First-principles data

Q: What does MACE-MPA-0 (machine-learned potential) give for Co2PtNi4 (space group C2/m)?
A: The volume per atom is 11.9 Å³/atom.